orthorhombic Sr2La2CuAgO8 (space group Amm2) / PBEsol+DMFT (remark: doubtful: the run may have ended in a false, metastable or unconverged electronic or spin state) / largest lasting moment of a d shell in the paramagnet 0.001 μB / largest instantaneous moment of a d shell 0.412 μB
monoclinic La3YAu4Ge4 (space group C2/m) / BEEF-vdW / density of states within about 0.4 eV of the Fermi level 0.456 states/eV per atom